DFT results

Within RPBE//rev-vdW-DF2, CH$_3$CH$_2$I(ads) → C$_2$H$_5$(ads) + I(ads) on Me-amd-precovered (2.5 nm⁻²) Rh(111) (1.57 nm² cell, Me-amd: N,N'-dimethylacetamidinate) (remark: the reactant is unbound in this method, so this means little) is found to have a transition-state energy relative to the adsorbed reactant of 0.85 eV. Within RPBE//rev-vdW-DF2, CH$_3$CH(CH$_3$)OH* → CH$_3$CH(CH$_2$)OH* + H* on Ru(0001) at an hfac precoverage of 1.3 nm⁻² (1.59 nm² cell, hfac: hexafluoroacetylacetonate) is found to have a transition-state energy relative to the adsorbed reactant of 0.86 eV. the reaction N2O* → N2* + O* on Ir(111) precovered with 2.9 PF3 per nm² (1.03 nm² cell) was studied in r²SCAN+rVV10//rev-vdW-DF2 (remark: the same calculation in rev-vdW-DF2 missed its lab check on clean surfaces' barriers), where its transition-state energy relative to the adsorbed reactant equals 0.09 eV, its reverse activation barrier from the separately adsorbed products equals 2.41 eV, its transition-state energy referenced to the vapor-phase reactant equals -0.73 eV and its coverage-induced shift of the transition-state energy from its clean-surface value, both relative to the gas phase equals -0.03 eV. the formation of N$_2$* and O* from N$_2$O* on the Mo(110) slab with Cp preadsorbed at a surface density of 2.3 nm⁻² (1.75 nm² cell) was studied in r²SCAN+rVV10//rev-vdW-DF2 (remark: the same calculation in rev-vdW-DF2 missed its lab check on clean surfaces' barriers; an adsorbed state may be short-lived; it may split as it lands), where its transition-state energy relative to the adsorbed reactant equals 0.05 eV.